HSE06 ΔSCF on r2SCAN geometries predicts that a Ga atom (with a share of the trapped electrons; neighbours O at 1.88, 1.88, 1.90, 2.07 and 2.09 Å; nearest metal In at 2.93 Å; 2.24 Å from the defect) at an O vacancy (charge 0; the missing O was bonded to 3 In and 1 Ga; nearest metals In at 1.7 Å, In at 2.2 Å, Ga at 2.2 Å, In at 2.3 Å and Ga at 3.5 Å) in amorphous InGaZnO4 (remark: not checked against measurements; a learned potential made the glass; it may ionize in a larger cell) has a Ga 2p core-level binding energy shift relative to the Ga average in the defect-free film of -0.41 eV.